## hexagonal elemental ruthenium (Ru) (P63/mmc), under (11-20)[0001] shear, all other stress components relaxed
GGA-PBEsol results
remark: not checked against measurements; in r2SCAN an instability sets in before the peak
engineering shear strain γ at the ideal shear strength: 17.5 %

## cubic platinum dialuminide (PtAl2) (Fm-3m), fluorite phase, (001)[110] shear deformation with the remaining strain components free to relax
RPBE results
remark: not checked against measurements; in r2SCAN an instability sets in before the peak; the crystal gives way abruptly
engineering shear strain γ at the ideal shear strength: 35.9 %